Computed values

Crystal; Space group; Case; Functional; Remark; Result; measured
HfZrGe2; R-3m; neutral Hf-on-Zr antisite, 28-atom cell, from the pure elements; PET-OMat-S (machine-learned potential); -; ΔE_f 0.33 eV; -
SrRuPb2O6; P21/c; (001) surface, 12.4 Å film; GGA-PBEsol; -; work function Φ 3.87 eV; -
Ti5Ga2Sn; Fmmm, #69; neutral Ti vacancy defect (Vac_Ti) (site 1 of 3), 32-atom simulation cell; r²SCAN; -; density of states N(E) averaged over approximately E_F ± 0.4 eV 1.075 states/eV per atom; -
CaV2B6; Immm; -; HSE; -; density of states N(E) averaged over approximately E_F ± 0.4 eV 0.239 states/eV per atom; -
Ti2V2C3; C2/m, #12; (010) surface, 6.0-Å-thick slab; GGA-PBEsol; -; magnetic moment per atom 0.16 μB per atom; -
Hf2TaZr3GaBi2; Amm2, #38; -; AM05; doubtful: the reference from which the result counts may be unsound; mixing enthalpy with respect to P-62m Hf3Zr3GaBi2 and P-62m Ta3Zr3GaBi2 -3.834 meV atom⁻¹; -
MnPtCuAl; F-43m, #216; (110) surface, 8.5-Å-thick slab; GGA-PBEsol; -; work function Φ 4.65 eV; -
MgPd7Sb2As2; C2/m, #12; As-site Pb (Pb_As), substituted fraction x = 1/8; TM; -; density of states N(E) averaged over approximately E_F ± 0.4 eV 0.458 states/eV per atom; -
ScAsS; P4/nmm; neutral S vacancy, 48-atom cell, from the pure elements; r²SCAN+D3(BJ); doubtful; ΔE_f 4.03 eV; -
WCo4; I4/m, #87; -; PET-OMat-S (machine-learned potential); -; V/N 11.6 Å³ per atom; -
CaScSb; P4/nmm, #129; neutral interstitial Sb (Sb_i), 24-atom simulation cell; GAM; -; density of states N(E) averaged over approximately E_F ± 0.4 eV 0.887 states/eV per atom; -
AuAgIn; P4/nmm, #129; (100) surface, 8.9-Å-thick slab; r²SCAN; -; γ_surf 0.77 J m-2; -
NiAgCu2; P4/mmm; Al substituting for Ni, 1 in 8; PET-OMat-S (machine-learned potential); -; energy of substitution -1.19 eV; -
Zr4AgZn; P4/mmm, #123; -; HSE; -; density of states N(E) averaged over approximately E_F ± 0.4 eV 0.553 states/eV per atom; -
Hf3Co8Cu; R3m, #160; neutral Co on the Hf site (Co_Hf) (next to 12 Co, 3 Cu and 1 Hf), 36-atom simulation cell; GGA-PBEsol; -; "density of states N(E) averaged over approximately E_F ± 0.4 eV 1.293 states/eV per atom; spin polarization ratio near the Fermi energy -38.84 %; M_tot per cell 22.13 μ_B; maximum local spin moment 1.811 μ_B"; -
MgHg2Se3; Imm2, #44; (100) surface, 4.3-Å-thick slab; r²SCAN; -; γ_surf 0.25 J m-2; -
palmierite-type Sr3V2O8; -; Sr-site Ir (Ir_Sr) (10-fold site), substituted fraction x = 1/6; LDA; doubtful; computed largest eigenvalue gap in the neighborhood of the Fermi level 1.071 eV; undoped Sr3V2O8 (rhombohedral, R-3m): optical gap = 3.85 eV (fundamental absorption boundary, optical absorption)
CaNiIn2; Cmcm, #63; (001) surface, 3.8-Å-thick slab; HSE; -; computed electronic band gap 0.00 eV; -
SrPd3Au2; P6/mmm; neutral Sr-on-Au antisite, 36-atom cell, from the pure elements; r²SCAN; -; ΔE_f 0.08 eV; -
Mg2Zn5STe6; R3m, #160; neutral Zn on the Mg site (Zn_Mg) (next to 1 S and 3 Te), 42-atom simulation cell; HSE; -; "mean radial displacement of the defect's first coordination shell (positive outward) -0.089 Å; largest displacement magnitude among host-lattice atoms 0.110 Å"; -
ScInMnMoO6; R3; -; PET-OMat-S (machine-learned potential); -; V/N 12.4 Å³ per atom; -
NaSr2Ta3O9; P-3m1, #164; neutral Ta vacancy defect (Vac_Ta) (site 1 of 2), 30-atom simulation cell; r²SCAN+D3(BJ); -; density of states N(E) averaged over approximately E_F ± 0.4 eV 0.358 states/eV per atom; -
2H-CrS2; -; neutral S vacancy defect (Vac_S), 24-atom simulation cell, Cr-rich chemical potentials; TPSS; doubtful: it includes the strain energy of another functional's geometry; ΔE_f 1.22 eV; -
CuTlTe2; Fdd2, #43; -; GGA-PBEsol; -; "unit-cell edge length a 8.829 Å; lattice constant b 8.857 Å; length of lattice vector c 12.55 Å; D_calc 7.082 g cm⁻³; nearest-neighbor distance averaged over all atoms 2.634 Å; mean separation ⟨d⟩ between thallium and its 4 closest neighbors 2.899 Å"; -
Ti2FeIr2PdGa2; P-4m2; -; r²SCAN; -; "unit-cell edge length a 4.073 Å; length of lattice vector c 6.700 Å; D_calc 11.68 g cm⁻³; nearest-neighbor distance averaged over all atoms 2.605 Å; mean separation ⟨d⟩ between gallium and its 14 closest neighbors 2.808 Å"; -
TiPdNiSn; F-43m; (110) surface, 11.0 Å film; LDA; -; density of states N(E) averaged over approximately E_F ± 0.2 eV 0.929 states/eV per atom; -
PdNi5; P-62m, #189; (10-10) surface, 15.1-Å-thick slab; LDA; -; "density of states N(E) averaged over approximately E_F ± 0.2 eV 1.890 states/eV per atom; spin polarization ratio near the Fermi energy -84.82 %; maximum local spin moment 0.762 μ_B"; -
Ge5Si2C; Cmm2, #35; C-site B (B_C), substituted fraction x = 1/4; r²SCAN+D3(BJ)-ATM; -; energy of substitution -1.26 eV; -
SnS2; I-42d, #122; Sn-site Sb (Sb_Sn), substituted fraction x = 1/10; HSE; doubtful: it includes the strain energy of another functional's geometry; energy of substitution 1.74 eV; -
Zr2AlC; Cmcm, #63; -; HSE12s; -; computed electronic band gap 0.00 eV; -
Al3PAs2; Pm, #6; P-site Sb (Sb_P) (site 1 of 2), substituted fraction x = 1/8; HSE; -; "computed largest eigenvalue gap in the neighborhood of the Fermi level 1.988 eV; computed energy separation between the highest filled and lowest empty states 1.988 eV"; -
VCrMnGe; F-43m; neutral Cr-on-V antisite, 32-atom cell, from the pure elements; PET-OMat-S (machine-learned potential); -; ΔE_f 0.84 eV; -